Computed values

NaAgAl₂S₂Te₂ in #5 was studied in rMS-RPBEl, where its ΔE_f equals -0.73 eV per atom.
Within PET-OMat-S (machine-learned potential), aluminum monoselenide in #58 is found to have a ΔE_f of -0.64 eV per atom.
Al₂InSe₂S₂ in #8 was studied in r2SCAN, where its ΔE_f equals -0.80 eV per atom.
ZrRu2Zn in P4/mmm was studied in BLYP, where its ΔE_f equals -0.34 eV per atom.
Li₃Zn in #225 was studied in r2SCAN, where its ΔE_f equals -0.08 eV per atom.
Within PET-OMat-S (machine-learned potential), Y2Ir3Ga in R-3m is found to have a ΔE_f of -0.84 eV per atom.
Within HSE06, Nb₂Fe₃Co in #166 (remark: doubtful) is found to have a ΔE_f of -0.02 eV per atom.
Within r2SCAN+D3(BJ), Ti₆HfNb₂In₃ in #65 is found to have a ΔE_f of -0.17 eV per atom.